Simulation summary

[r2SCAN] Au₅Mo in P6̄2m: bulk modulus = 167 GPa
[PBEsol] GaZnCo₂Ir₂Ti₂ in P4̄m2: bulk modulus = 223 GPa
[HSE06] SrPdIrAl5 in Imm2: bulk modulus = 77 GPa
[r2SCAN] ZnCu₂W in P4/mmm: bulk modulus = 184 GPa
[PET-MAD-S 1.6 (machine-learned potential)] Zn₃HgSe₄ in I4̄2m: bulk modulus = 57 GPa
[PET-OMAD-S (machine-learned potential)] PbCdSn2Se4 in P2/m: bulk modulus = 55 GPa
[PET-MAD-S 1.6 (machine-learned potential)] Pd2Au5AgHg in P-1, P-1 order with 100% unlike pairs: bulk modulus = 116 GPa
[HSE06] Al₃Co₂Fe in I4/mmm: bulk modulus = 203 GPa
[SevenNet-0 (machine-learned potential)] Be₃Hg₂Se₅ in R3m: bulk modulus = 59 GPa
[PBEsol] Ta₂HfBaO₈ in P3̄m1: bulk modulus = 67 GPa
[r2SCAN] PdLuLiGe in F4̄3m: bulk modulus = 101 GPa
[PET-OMat-S (machine-learned potential)] Pd3Ir in P63/mmc: bulk modulus = 202 GPa